ordered In0.5Ga0.25Al0.25P [Pc] by r2SCAN+rVV10 → bulk modulus 80 GPa
Rh5Cd2SiB2 [Pmmm] by DFT (r2SCAN) → bulk modulus 197 GPa
HfSn3O8 [Pmma] by DFT (r2SCAN) → bulk modulus 212 GPa
NiPt6Zn2 [Amm2] by DFT (r2SCAN) → bulk modulus 229 GPa